Simulation summary

Y5Zn [P4/mmm] by WC → DOS within ~0.4 eV of E_F 1.432 states/eV per atom
TiNb2Al9 [Fmmm] by DFT (r2SCAN) → DOS within ~0.4 eV of E_F 0.266 states/eV per atom, maximum phonon frequency at Γ (simulation cell) 385.4 1/cm, mixing energy relative to TiAl3 and NbAl3 in the I4/mmm structure 1.969 meV/atom
Ba2PdCuP2 [Amm2] by DFT (r2SCAN) (remark: doubtful) → DOS within ~0.4 eV of E_F 0.286 states/eV per atom
IrRhIn2 [P4/mmm] by r2SCAN+SOC → DOS within ~0.4 eV of E_F 0.414 states/eV per atom, mixing energy relative to RhIn and IrIn in the Pm-3m structure -9.129 meV/atom
MgYAu2 [P4/mmm] by SCAN → DOS within ~0.4 eV of E_F 0.441 states/eV per atom
SrMg5Pd2 [Immm] by DFT (r2SCAN) → DOS within ~0.4 eV of E_F 0.457 states/eV per atom
WRuPtNi [Pmmm] by DFT (PBEsol) → DOS within ~0.4 eV of E_F 0.860 states/eV per atom, maximum phonon frequency at Γ (simulation cell) 231.8 1/cm, mixing energy relative to WRu2Ni and WPt2Ni in the P4/mmm structure -76.63 meV/atom
NbV3Pd8 [C2/m] by DFT (PBEsol) → DOS within ~0.4 eV of E_F 0.789 states/eV per atom
Sr2PdAl2Ga [P-6m2] by DFT (r2SCAN) → DOS within ~0.4 eV of E_F 0.568 states/eV per atom, maximum phonon frequency at Γ (simulation cell) 295.0 1/cm, mixing energy relative to Sr2PdGa3 and Sr2PdAl3 in the P-6m2 structure -31.17 meV/atom
Mg4Pt3AuGa2 [C2] by rev-vdW-DF2 → DOS within ~0.4 eV of E_F 0.317 states/eV per atom
Fe4Al3GaGe4 [I4mm] by AM05 → DOS within ~0.4 eV of E_F 0.654 states/eV per atom
Ti2Te5Se [Pm] by DFT (r2SCAN) → DOS within ~0.4 eV of E_F 0.306 states/eV per atom
RuGe [Pnma], at the lattice parameters of NiGe by OFR2 → DOS within ~0.4 eV of E_F 0.793 states/eV per atom
Ta3Nb2Bi [Cmmm] by DFT (r2SCAN) → DOS within ~0.4 eV of E_F 0.668 states/eV per atom, maximum phonon frequency at Γ (simulation cell) 224.2 1/cm, mixing energy relative to Nb5Bi and Ta5Bi in the Cmmm structure 13.28 meV/atom
Y2Mn3RuSi4 [C222] by DFT (PBEsol) (remark: doubtful: it relaxed to a cell whose proportions differ from the given one's by over 8%) → DOS within ~0.4 eV of E_F 0.618 states/eV per atom, spin polarization near the Fermi level -19.08 %, G_VRH 75.43 GPa, Young's modulus E in the Hill approximation 193.6 GPa, maximum phonon frequency at Γ (simulation cell) 422.8 1/cm, largest atomic spin magnetic moment 2.260 μB
Ca2Pt2Ga [C2/m] by DFT (PBEsol) → DOS within ~0.4 eV of E_F 0.430 states/eV per atom, maximum phonon frequency at Γ (simulation cell) 238.3 1/cm
Ni4Ag [C2/m] by r2SCAN+rVV10 → DOS within ~0.4 eV of E_F 1.074 states/eV per atom, spin polarization near the Fermi level -71.75 %, largest atomic spin magnetic moment 0.824 μB
Ba3SrGa4Si4 [P-6m2], under uniaxial strain of -2.25% in the [0001] direction, other dimensions fixed by MS-PBEl → DOS within ~0.4 eV of E_F 0.428 states/eV per atom, ΔE vs. the undeformed cell 3.923 meV/atom, uniaxial tensile stress (negative in compression) -2.225 GPa
Ga3N2Sb [Cm] by DFT (PBEsol) → DOS within ~0.4 eV of E_F 0.196 states/eV per atom
ScIr3B2 [P6/mmm] by GAM → DOS within ~0.4 eV of E_F 0.294 states/eV per atom
BaMnFeP2 [I-4m2] by r2SCAN+rVV10 (remark: doubtful: the cells may be in different spin or electronic states, so their differences needn't come from the stated change) → DOS within ~0.4 eV of E_F 0.670 states/eV per atom
Ni2PdSn [P4/mmm] by DFT-LDA (remark: doubtful: the average over energy may be far from the value at the Fermi level itself, and can even change the other way) → DOS within ~0.4 eV of E_F 0.709 states/eV per atom
Nb4AgPd [Cmmm] by optB88-vdW → DOS within ~0.4 eV of E_F 0.693 states/eV per atom
HfTaSeTe3 [P1] by MGGAC → DOS within ~0.4 eV of E_F 0.460 states/eV per atom
IrCuAl4 [P4/mcc] by vdW-DF-cx → DOS within ~0.4 eV of E_F 0.417 states/eV per atom
Ta6TiVCo4 [Amm2] by DFT (PBEsol) → DOS within ~0.4 eV of E_F 1.022 states/eV per atom, G_VRH 71.08 GPa, Young's modulus E in the Hill approximation 193.0 GPa, maximum phonon frequency at Γ (simulation cell) 329.8 1/cm, mixing energy relative to Ta3TiCo2 and Ta3VCo2 in the Fmm2 structure 0.460 meV/atom, VRH Poisson's ratio 0.357
Lu3Ni2O6 [I4/mmm], on the lattice of La3Ni2O6 by PBEsol+SOC → DOS within ~0.4 eV of E_F 0.396 states/eV per atom, max. abs. orbital moment on a single atom 0.025 μB
Ca3LaFe4C4 [I4mm], (100) in-plane biaxial strain of -0.5% by optB88-vdW → DOS within ~0.4 eV of E_F 0.774 states/eV per atom
AgCuAlIn3 [I2_12_12_1] by rev-vdW-DF2 → DOS within ~0.4 eV of E_F 0.339 states/eV per atom
HfTa4Mo [P-1] by WC → DOS within ~0.4 eV of E_F 1.178 states/eV per atom
Pd4AuAl [P-1] by LAK → DOS within ~0.4 eV of E_F 0.500 states/eV per atom
Y2SbTe [C2/m] by DFT (r2SCAN) → DOS within ~0.4 eV of E_F 0.402 states/eV per atom